Computed values

ferrocene (C10H10Fe) (P21/c), under an applied pressure of 3 GPa
functional: HSE06+D3(BJ)
softest optical mode frequency at q = 0 (negative if unstable): 63.75 cm^-1

Ga2CuZr6 (P-62m)
functional: MACE-MPA-0 (machine-learned potential)
softest optical mode frequency at q = 0 (negative if unstable): 84.02 cm^-1